DFT results

Co2RhGa4 (space group I4/mmm) by DFT (r2SCAN) => mass per unit volume 8.58 g/cm3, energy relative to competing phases 66 meV/atom, cohesive energy per atom 4.05 eV per atom, D(E_F) 0.37 per eV per atom
rhombohedral Nb₂V₃Ge(011̄5) slab (space group R3̄m) by DFT-PBEsol => E_surf 2.5 J/m^2
HgNbSe3 (space group P1) by r2SCAN+rVV10 => atomic volume 25 A^3/atom
monoclinic Y₁₁Sb₅O₂₈ (space group Pm) by DFT (r2SCAN) => atomic volume 13 A^3/atom
TmCrGe (space group Pnma) by DFT (r2SCAN) => mass per unit volume 8.31 g/cm3, energy relative to competing phases 1 meV/atom, D(E_F) 0.16 per eV per atom
monoclinic Mg₁₂Cd₂Zn₄Ni₃O₂₁ (space group Cm) by r2SCAN+U => formation enthalpy -2.3 eV per atom
Ba3RhAs3 (space group Cmce) by DFT (r2SCAN) => formation enthalpy -1.1 eV per atom
Mn2As (space group P4/nmm) by DFT (r2SCAN) => B_0 75 GPa
hexagonal La₂CuIn₃ (space group P6/mmm) by DFT (r2SCAN) => formation enthalpy -0.6 eV per atom
Zn3SeS2 (space group P31) by r2SCAN+rVV10 => mass per unit volume 4.61 g/cm3, energy relative to competing phases 6 meV/atom, cohesive energy per atom 3.22 eV per atom
hexagonal CoTe (space group P6₃/mmc) by DFT (r2SCAN) => maximum atomic magnetic moment μ_max 1.53 μ_B, magnetization 0.00 T, magnitude of the spin polarization at the Fermi level 0.00 %, ferromagnetic stabilization energy relative to the lowest competing magnetic order -10 meV per magnetic atom
monoclinic VOF (space group P2/m) by r2SCAN+U => atomic volume 11 A^3/atom